{"formula": "a-SiO2 with a surface OH coverage of 4.1 per nm²", "case": "reaction O-H* + SiH3(NiPr2) → O-SiH2(NiPr2)* + H2 (SiH3(NiPr2) = (diisopropylamino)silane), 1.45 nm² surface unit cell, gas-phase pressure of 10 Pa", "xc": "transition-state theory on HSE06-D3(BJ)//r2SCAN+rVV10", "remark": "r2SCAN+rVV10 missed its lab check on sticking probabilities; one patch of a glass that a learned potential made; the adsorbed and transition states count from slightly different forms of the surface; the slab has a lower form; with estimated vibrations", "lg(r_net / s⁻¹) per site, competing pathways excluded, T = 150 °C": -10.4, "lg(r_net / s⁻¹) per site, competing pathways excluded, T = 250 °C": -8.9, "lg(r_net / s⁻¹) per site, competing pathways excluded, T = 350 °C": -7.9, "lg(r_net / s⁻¹) per site, competing pathways excluded, T = 450 °C": -7.2}
{"formula": "bare Ru(0001)", "case": "reaction [C2H3O2]* + Ru(cymene)(chd) → [C2H3O2]Ru(cymene)* + chd (Ru(cymene)(chd) = (1,3-cyclohexadiene)(p-cymene)ruthenium) at a full inhibitor layer of acetic acid (bound by AcOH → C2H3O2* + ½ H2; 7.6 per nm²), 1.57 nm² cell, gas at 10 Pa", "xc": "transition-state theory on optB88-vdW//r2SCAN+rVV10", "remark": "not checked against measurements; a spectator ligand has slipped on or left its metal; from a constrained structure, not a true saddle; the constraint may raise the top; with estimated vibrations", "lg(r_net / s⁻¹) per site, competing pathways excluded, T = 150 °C": -31.3, "lg(r_net / s⁻¹) per site, competing pathways excluded, T = 250 °C": -25.3, "lg(r_net / s⁻¹) per site, competing pathways excluded, T = 350 °C": -21.3}
{"formula": "amorphous Si3N4 surface with 4.3 NH2 nm⁻² and 4.3 NH nm⁻²", "case": "reaction N-H* + MoO2Cl2 → N-MoO2Cl* + HCl at a full inhibitor layer of butylamine (bound by BuNH2 → C4H11N*; 1.7 per nm²), less one molecule per cell,, 1.16 nm² surface unit cell, gas-phase pressure of 10 Pa", "xc": "transition-state theory on r2SCAN+rVV10", "remark": "not checked against measurements; from a constrained structure, not a true saddle; its edge-sharing tetrahedra may be unusually reactive; one patch of a glass that a learned potential made; the products lie above the transition state; the slab has a lower form; with estimated vibrations", "lg(r_net / s⁻¹) per site, competing pathways excluded, T = 250 °C": 4.2, "lg(r_net / s⁻¹) per site, competing pathways excluded, T = 400 °C": 4.2, "lg(r_net / s⁻¹) per site, competing pathways excluded, T = 550 °C": 4.1}
{"formula": "bare molybdenum(110)", "case": "reaction Mo(NtBu)2(NMe2)2 → Mo(NtBu)2(NMe2)* + NMe2* (Mo(NtBu)2(NMe2)2 = bis(tert-butylimido)bis(dimethylamido)molybdenum) at a full inhibitor layer of acetic acid (bound by AcOH → C2H3O* + O* + ½ H2; 3.9 per nm²), 1.54 nm² surface unit cell, gas-phase pressure of 10 Pa", "xc": "transition-state theory on optB88-vdW//r2SCAN+rVV10", "remark": "not checked against measurements; from a constrained structure, not a true saddle; the product can fall back, so it assumes a further step that takes 1 s; with estimated vibrations", "lg(r_net / s⁻¹) per site, competing pathways excluded, T = 150 °C": -25.0, "lg(r_net / s⁻¹) per site, competing pathways excluded, T = 250 °C": -23.9, "lg(r_net / s⁻¹) per site, competing pathways excluded, T = 350 °C": -23.2}
{"formula": "clean (100)-oriented TiN surface", "case": "reaction Mo(PhEt)2 → C16H19Mo* + H* (by C-H scission, on the surface's metal atoms; Mo(PhEt)2 = bis(ethylbenzene)molybdenum) at a full inhibitor layer of pyridine (bound by pyridine → C5H4N* + ½ H2; 4.5 per nm²), 1.78 nm² surface unit cell, gas-phase pressure of 10 Pa", "xc": "transition-state theory on rev-vdW-DF2//r2SCAN+rVV10", "remark": "not checked against measurements; a structure isn't fully relaxed; its electronic state is in doubt; other bonds change too; the inhibitors move aside, over an unknown barrier; with estimated vibrations", "lg(r_net / s⁻¹) per site, competing pathways excluded, T = 150 °C": -25.4, "lg(r_net / s⁻¹) per site, competing pathways excluded, T = 250 °C": -20.9, "lg(r_net / s⁻¹) per site, competing pathways excluded, T = 350 °C": -17.8}
{"formula": "Cu native-oxide surrogate, Cu2O(100) with 5.6 bridging OH per square nanometer", "case": "reaction O-H* + MoCl5 → O-MoCl4* + HCl at a full inhibitor layer of bis(dimethylamino)dimethylsilane (bound by SiMe2(NMe2)2 + H* → SiC4H12N* + C2H7N; 1.4 per nm²), less one molecule per cell,, 1.43 nm² surface unit cell, gas-phase pressure of 10 Pa", "xc": "transition-state theory on optB88-vdW//r2SCAN+rVV10", "remark": "not checked against measurements; with estimated vibrations", "lg(r_net / s⁻¹) per site, competing pathways excluded, T = 250 °C": 4.1, "lg(r_net / s⁻¹) per site, competing pathways excluded, T = 400 °C": 4.1, "lg(r_net / s⁻¹) per site, competing pathways excluded, T = 550 °C": 4.0}
{"formula": "a-Al2O3 with a surface OH coverage of 7.2 per nm²", "case": "reaction MoO2Br2 → MoO2Br* + Br*, 1.11 nm² surface unit cell, gas-phase pressure of 10 Pa", "xc": "transition-state theory on HSE06-D3(BJ)//r2SCAN+rVV10", "remark": "r2SCAN+rVV10 missed its lab check on sticking probabilities; includes a surface proton's move; one patch of a glass that a learned potential made; other bonds change too; the product can fall back, so it assumes a further step that takes 1 s; the slab has a lower form; with estimated vibrations", "lg(r_net / s⁻¹) per site, competing pathways excluded, T = 150 °C": -1.5, "lg(r_net / s⁻¹) per site, competing pathways excluded, T = 250 °C": 0.0, "lg(r_net / s⁻¹) per site, competing pathways excluded, T = 350 °C": -0.2, "lg(r_net / s⁻¹) per site, competing pathways excluded, T = 450 °C": -1.7}
{"formula": "bare cobalt(0001)", "case": "reaction Ru(EtCp)2 → C14H17Ru* + H* (by C-H scission; Ru(EtCp)2 = bis(ethylcyclopentadienyl)ruthenium) at a full inhibitor layer of ethanol (bound by EtOH → C2H5O* + ½ H2; 5.4 per nm²), 1.47 nm² surface unit cell, gas-phase pressure of 10 Pa", "xc": "transition-state theory on r2SCAN+rVV10", "remark": "not checked against measurements; a product has no bond to the surface, and might desorb; an unconfirmed saddle; assumes that the H is carried off; the inhibitors move aside, over an unknown barrier; with estimated vibrations", "lg(r_net / s⁻¹) per site, competing pathways excluded, T = 150 °C": -22.7, "lg(r_net / s⁻¹) per site, competing pathways excluded, T = 250 °C": -18.6, "lg(r_net / s⁻¹) per site, competing pathways excluded, T = 350 °C": -15.8}
{"formula": "amorphous HfO2 with 6.7 OH per nm²", "case": "reaction O-H* + MoCl5 → O-MoCl4* + HCl at a full inhibitor layer of acetylacetone (enol) (bound by Hacac + OH* → C5H7O2* + H2O; 3.3 per nm²), less one molecule per cell,, 1.19 nm² cell, gas at 10 Pa", "xc": "transition-state theory on rev-vdW-DF2//r2SCAN+rVV10", "remark": "not checked against measurements; one patch of a glass that a learned potential made; with estimated vibrations", "lg(r_net / s⁻¹) per site, competing pathways excluded, T = 250 °C": -1.3, "lg(r_net / s⁻¹) per site, competing pathways excluded, T = 400 °C": -1.2, "lg(r_net / s⁻¹) per site, competing pathways excluded, T = 550 °C": -1.1}
{"formula": "bare C54 TiSi2(001) surface", "case": "reaction MoOCl4 → MoOCl2* + Cl* + Cl* (in which further bonds part too), 1.57 nm² surface unit cell, gas-phase pressure of 10 Pa", "xc": "transition-state theory on optB88-vdW//r2SCAN+rVV10", "remark": "r2SCAN+rVV10 missed its lab check on sticking probabilities; a lower, reacted state exists; an upper limit; no saddle was found; other bonds change too; the slab has a lower form", "lg(r_net / s⁻¹) per site, competing pathways excluded, T = 150 °C": 4.2, "lg(r_net / s⁻¹) per site, competing pathways excluded, T = 250 °C": 4.2, "lg(r_net / s⁻¹) per site, competing pathways excluded, T = 350 °C": 4.1, "lg(r_net / s⁻¹) per site, competing pathways excluded, T = 450 °C": 4.1}
{"formula": "bare tungsten(110)", "case": "reaction thiophene → C4H4S* (with its ring open), 1.13 nm² surface unit cell, gas-phase pressure of 10 Pa", "xc": "transition-state theory on r2SCAN+rVV10", "remark": "this method missed its lab check on sticking probabilities; the saddle may be that of another motion", "lg(r_net / s⁻¹) per site, competing pathways excluded, T = 150 °C": 4.4, "lg(r_net / s⁻¹) per site, competing pathways excluded, T = 250 °C": 4.4, "lg(r_net / s⁻¹) per site, competing pathways excluded, T = 350 °C": 4.4, "lg(r_net / s⁻¹) per site, competing pathways excluded, T = 450 °C": 4.3}
{"formula": "Si(100)-(2×1) with two H per dimer, one on each dimer atom", "case": "reaction Si-H* + Hf(NMe2)4 → Si-Hf(NMe2)3* + HNMe2 (Hf(NMe2)4 = tetrakis(dimethylamido)hafnium) at a full inhibitor layer of butylphosphonic acid (bound by BuPO3H2 + H* → PC4H10O3* + H2; 5.1 per nm²), 1.18 nm² surface unit cell, gas-phase pressure of 10 Pa", "xc": "transition-state theory on HSE06-D3(BJ)//r2SCAN+rVV10", "remark": "not checked against measurements; a surface atom is drawn up, over an unknown barrier; from a constrained structure, not a true saddle; its electronic state is in doubt; other bonds change too; the final products' energy is unknown; with estimated vibrations", "lg(r_net / s⁻¹) per site, competing pathways excluded, T = 150 °C": -78.1, "lg(r_net / s⁻¹) per site, competing pathways excluded, T = 250 °C": -64.2, "lg(r_net / s⁻¹) per site, competing pathways excluded, T = 350 °C": -54.7}
{"formula": "native oxide of tungsten, modeled as amorphous WO3 with 4.1 OH per nm²", "case": "reaction O-H* + Ru(EtCp)2 → O-Ru(EtCp)* + EtCpH (Ru(EtCp)2 = bis(ethylcyclopentadienyl)ruthenium) at a full inhibitor layer of butylphosphonic acid (bound by BuPO3H2 + OH* → PC4H10O3* + H2O; 1.4 per nm²), 1.46 nm² surface unit cell, gas-phase pressure of 10 Pa", "xc": "transition-state theory on HSE06-D3(BJ)//r2SCAN+rVV10", "remark": "not checked against measurements; an upper limit; assumes that the by-product leaves freely; from a constrained structure, not a true saddle; its electronic state is in doubt; one patch of a glass that a learned potential made; the final products' energy is unknown; with estimated vibrations", "lg(r_net / s⁻¹) per site, competing pathways excluded, T = 150 °C": -7.8, "lg(r_net / s⁻¹) per site, competing pathways excluded, T = 250 °C": -6.6, "lg(r_net / s⁻¹) per site, competing pathways excluded, T = 350 °C": -5.8}
{"formula": "AlN(0001), with NH2 on three in four of the top Al atoms and NH3 on the rest", "case": "reaction NH2* + Hacac → acac* + NH3 (Hacac = acetylacetone (enol)), 1.00 nm² cell, gas at 10 Pa", "xc": "transition-state theory on ωB97M-V//r2SCAN+rVV10", "remark": "r2SCAN+rVV10 missed its lab check on sticking probabilities; an upper limit; from a constrained structure, not a true saddle; the polar slab has an unscreened field; with estimated vibrations", "lg(r_net / s⁻¹) per site, competing pathways excluded, T = 150 °C": -40.8, "lg(r_net / s⁻¹) per site, competing pathways excluded, T = 250 °C": -33.0, "lg(r_net / s⁻¹) per site, competing pathways excluded, T = 350 °C": -27.7, "lg(r_net / s⁻¹) per site, competing pathways excluded, T = 450 °C": -23.8}
{"formula": "OH-terminated disordered RuO2 layer on Ru(0001) at 3.8 OH/nm², modelling native ruthenium oxide", "case": "reaction Ru(tmm)(CO)3 → Ru(tmm)(CO)2* + CO (Ru(tmm)(CO)3 = tricarbonyl(trimethylenemethane)ruthenium) at a full inhibitor layer of (dimethylamino)trimethylsilane (bound by SiMe3(NMe2) + H* → SiC3H9* + C2H7N; 2.5 per nm²), 1.57 nm² surface unit cell, gas-phase pressure of 10 Pa", "xc": "transition-state theory on r2SCAN+rVV10", "remark": "not checked against measurements; a surface atom is drawn up, over an unknown barrier; from a constrained structure, not a true saddle; one patch of a glass that a learned potential made; the true top may be higher; with estimated vibrations", "lg(r_net / s⁻¹) per site, competing pathways excluded, T = 150 °C": -20.1, "lg(r_net / s⁻¹) per site, competing pathways excluded, T = 250 °C": -16.5, "lg(r_net / s⁻¹) per site, competing pathways excluded, T = 350 °C": -14.0}
{"formula": "wurtzite-type CoO(0001) surface with a bridging OH coverage of 5.7 nm⁻² (model of the native oxide of Co)", "case": "reaction [C6H5N]H* + HfCl4 → [C6H5N]HfCl3* + HCl at a full inhibitor layer of aniline (bound by aniline + OH* → C6H6N* + H2O; 3.6 per nm²), 1.40 nm² surface unit cell, gas-phase pressure of 10 Pa", "xc": "transition-state theory on optB88-vdW//r2SCAN+rVV10", "remark": "not checked against measurements; from a constrained structure, not a true saddle; other bonds change too; the products lie above the transition state; this method nearly closes the oxide's gap; with estimated vibrations", "lg(r_net / s⁻¹) per site, competing pathways excluded, T = 150 °C": -31.7, "lg(r_net / s⁻¹) per site, competing pathways excluded, T = 250 °C": -22.7, "lg(r_net / s⁻¹) per site, competing pathways excluded, T = 350 °C": -16.6}